Within HSE06, NiPd3In4 (Im-3m) (remark: doubtful: it includes the strain energy of another functional's geometry) is found to have an enthalpy of mixing ΔH<sub>mix</sub> from the Pm-3m end members PdIn and NiIn of 20.70 meV atom⁻¹.